Calculated properties

CaHf(BO$_3$)$_2$ in R$\bar{3}$ by HSE06 => enthalpy of formation -3.1 eV atom⁻¹
MgMnCr$_4$O$_8$ (magnesium manganese chromium oxide) in F$\bar{4}$3m by r2SCAN+U => enthalpy of formation -2.5 eV atom⁻¹
YPt2Al2 in P4/nmm by r²SCAN => enthalpy of formation -1.2 eV atom⁻¹
CrVO$_3$ (chromium vanadium oxide) in R3c by r2SCAN+U => enthalpy of formation -2.4 eV atom⁻¹
CaMgS$_2$ (calcium magnesium sulfide) in R$\bar{3}$m by r²SCAN => enthalpy of formation -2.0 eV atom⁻¹
Ag$_2$CuAsO$_4$ in P1 by r2SCAN+rVV10 => enthalpy of formation -0.8 eV atom⁻¹
tetragonal CdGa$_{4}$MnSe$_{8}$ in P$\bar{4}$ by r2SCAN+rVV10 => enthalpy of formation -0.8 eV atom⁻¹
Mg$_2$HgO$_3$ (magnesium mercury oxide) in P$\bar{3}$m1 by r²SCAN => enthalpy of formation -2.0 eV atom⁻¹
intermetallic PdCu$_4$ in Cmmm by r²SCAN => enthalpy of formation -0.1 eV atom⁻¹
CsSmMnSe$_3$ (cesium samarium manganese selenide) in Cmcm by r²SCAN => enthalpy of formation -1.7 eV atom⁻¹
dithallium selenide in P$\bar{3}$m1 by HSE06+D3 => enthalpy of formation -0.3 eV atom⁻¹ [experiment: Tl2Se (phase not stated): formation enthalpy -94.1 kJ/mol (298.15 K)]
Tm$_3$InC (thulium indium carbide) in Pm$\bar{3}$m by r²SCAN => enthalpy of formation -0.7 eV atom⁻¹
LiSrAs (lithium strontium arsenide) in Pnma by vdW-DF-cx => enthalpy of formation -1.1 eV atom⁻¹
ZnGeAsP in I2$_1$2$_1$2$_1$ by HSE06+D3 => enthalpy of formation -0.2 eV atom⁻¹
wurtzstannite CZGeS by r2SCAN+rVV10 => enthalpy of formation -0.6 eV atom⁻¹
Zn7Al in P-6m2 by r2SCAN+rVV10 => enthalpy of formation 0.0 eV atom⁻¹
MgZn$_4$O$_5$ (magnesium zinc oxide) in C2/m by HSE06 => enthalpy of formation -1.7 eV atom⁻¹
ScInS$_3$ (scandium indium sulfide) in Cmc2$_1$ by HSEsol => enthalpy of formation -1.4 eV atom⁻¹
intermetallic Zr$_6$Tc$_5$Au in P$\bar{3}$m1 by r²SCAN => enthalpy of formation -0.5 eV atom⁻¹
AgCd$_2$AlO$_4$ (silver cadmium aluminum oxide) in I$\bar{4}$2m by B3LYP => enthalpy of formation -1.7 eV atom⁻¹
Ti$_3$PdC$_2$ (titanium palladium carbide) in P6$_3$/mmc by r²SCAN => enthalpy of formation -0.9 eV atom⁻¹
intermetallic Sc$_3$Ag$_4$Zn$_2$ in Cccm by r2SCAN+rVV10 => enthalpy of formation -0.2 eV atom⁻¹
intermetallic LiBa$_2$Ag$_3$Bi$_4$ in P4mm by r²SCAN => enthalpy of formation -0.6 eV atom⁻¹
gallium sesquioxide in Cmc2$_1$ by r²SCAN => enthalpy of formation -2.0 eV atom⁻¹ [experiment: Ga2O3 (C2/m): formation enthalpy -1080 kJ/mol (298 K)]